Simulation summary

At the LDA level, ZrTiN (Pmn21, orthorhombic) shows an E_f of -1.54 eV atom⁻¹. At the PBE level, disodium molybdate (Fd-3m, cubic) shows an E_f of -2.07 eV atom⁻¹. In the lab, it shows a formation enthalpy of -364 kcal/mol, or -2.25 eV/atom (298 K).